formula, case, theory, remark, shortest Zn–O distance around Zn (×2) [angstrom], k_stretch(Zn–O) for the 2 nearest O atoms [eV/Å²], 3rd to 4th shortest Zn–O interatomic distance [angstrom], Zn–O stretching force constant for the 3rd to 4th nearest O atoms [eV/Å²], d(Zn–O) for the 5th–6th nearest O atoms [angstrom], radial spring constant between zinc and the 5th to 6th closest oxygen atoms [eV/Å²]
cubic indium oxide, "zinc at the indium position, In(C2) site, charge 0, 1 unpaired electron", hybrid DFT (HSE06), its small supercell probably lowers the symmetry, 2.09, 1.8, 2.13, 1.8, 2.21, 0.0